Computed values

tetragonal Ba$_{4}$NaP$_{3}$O (space group #140) by r²SCAN+rVV10 shifted to the HSE06 gap -> refractive index at 589 nm (E ⊥ c) 2.88, n (E ∥ c, λ = 589 nm) 3.04
CsMgPO4 (space group Pnma) by r²SCAN shifted to the HSE06 gap -> index of refraction along a at a wavelength of 589 nm 1.57, refractive index along the b axis at 589 nm 1.56, n (E ∥ c, λ = 589 nm) 1.57
tetragonal InCd$_{2}$AgSe$_{4}$ (space group #121) by r²SCAN+rVV10 shifted to the HSE06 gap -> refractive index at 589 nm (E ⊥ c) 2.79, n (E ∥ c, λ = 589 nm) 2.72
2H-chromium disulfide by r²SCAN+rVV10 shifted to the HSE06 gap -> refractive index at 589 nm (E ⊥ c) 5.00, n (E ∥ c, λ = 589 nm) 3.61
SbO(PO4) (space group C2/c) by r²SCAN shifted to the HSE06 gap -> principal refractive index at 589 nm (axis close to the bc-plane normal) 1.72, refractive index along the b axis at 589 nm 1.73, refractive index n for 589 nm light polarised at 7° to the c axis 1.75
rhombohedral La$_{2}$S$_{3}$ (dilanthanum trisulfide) (space group #167) by r²SCAN+rVV10 shifted to the HSE06 gap -> refractive index at 589 nm (E ⊥ c) 2.47, n (E ∥ c, λ = 589 nm) 2.42 [expt.: La2S3 (γ, Th3P4-defect structure, I-43d): refractive index = 2.8 (at 550 nm)]
orthorhombic C$_{14}$H$_{14}$CdN$_{4}$O$_{4}$ (space group #45) by r²SCAN+rVV10 shifted to the HSE06 gap -> index of refraction along a at a wavelength of 589 nm 1.80, refractive index along the b axis at 589 nm 2.25, n (E ∥ c, λ = 589 nm) 1.68
triclinic C$_{16}$H$_{15}$IN$_{2}$ (space group #2) by r²SCAN+rVV10 shifted to the HSE06 gap -> RI at 589 nm (vibration direction 47° from b) 1.68, refractive index n for 589 nm light polarised at 39° to the c axis 2.07, RI at 589 nm (vibration direction 43° from b) 3.22
monoclinic CsAlVO(PO$_{4}$)$_{2}$·H$_{2}$O (space group #14) by r²SCAN+U shifted to the HSE06 gap -> n (λ = 589 nm, E at 38° to a) 1.60, refractive index along the b axis at 589 nm 1.63, refractive index n for 589 nm light polarised at 22° to the c axis 1.65
monoclinic Sc$_{2}$(CN$_{2}$)$_{3}$ (scandium carbodiimide) (space group #12) by r²SCAN shifted to the HSE06 gap -> refractive index along the b axis at 589 nm 1.93, n (λ = 589 nm, E at 5° to a) 2.03, refractive index (589 nm, nearly ⊥ ab plane) 3.00
orthorhombic ScTlP$_{2}$S$_{6}$ (space group #43) by r²SCAN+rVV10 shifted to the HSE06 gap -> index of refraction along a at a wavelength of 589 nm 2.31, refractive index along the b axis at 589 nm 2.37, n (E ∥ c, λ = 589 nm) 2.49
monoclinic CrHgF$_{5}$ (space group #15) by r²SCAN+U shifted to the HSE06 gap -> refractive index n for 589 nm light polarised at 7° to the c axis 1.61, refractive index along the b axis at 589 nm 1.63, principal refractive index at 589 nm (axis close to the bc-plane normal) 1.68